Ti-Mn-Al compound Ti₂Mn₄Al₃ (space group I4/mmm, #139) by r2SCAN meta-GGA => density 4.97 g/cm³, energy above competing phases 79 meV/atom, cohesive energy 3.93 eV/atom, states at Fermi level 0.51 per eV per atom
strontium silver arsenide (SrAg₃As₂) (space group C2/m, #12) by r2SCAN+rVV10 => density 7.32 g/cm³, cohesive energy 3.31 eV/atom, states at Fermi level 0.562 per eV per atom
Sc₅SbSe₄ (space group R-3m, #166) by r2SCAN meta-GGA => density 5.16 g/cm³, energy above competing phases 39 meV/atom, cohesive energy 4.94 eV/atom, states at Fermi level 0.54 per eV per atom
ilmenite-type SnZnO₃ (space group R-3, #148) by r2SCAN+rVV10 => density 6.81 g/cm³, energy above competing phases 47 meV/atom, cohesive energy 4.49 eV/atom